We ran DFT-r2SCAN on Sr on Hf's site next to interstitial F in monoclinic HfO2 [P21/c] (charge -3, atom: Sr with 7 O at 2.31 to 2.52 Å and 1 F at 2.48 Å, part of the defect) and found that its ground-state Bader charge of Sr is 1.59 e.